Calculated properties

GGA-PBEsol gives N atoms randomly occupying interstitial sites in tantalum metal (Ta) (Im-3m) (defect-to-lattice-site ratio 6.0:100) a typical nearest-neighbor distance d(N–N) of 4.15 Å, a typical dNN(N→Ta) of 2.02 Å and a typical nearest-neighbor distance d(Ta–Ta) of 2.77 Å.
GGA-PBEsol predicts that amorphous TiN (melt-quenched) (remark: one sample is partly crystalline; a learned potential made the glass) has a typical N–N NN distance of 2.67 Å, a representative nearest-Ti distance for N atoms of 1.98 Å and a typical Ti–Ti NN distance of 2.76 Å.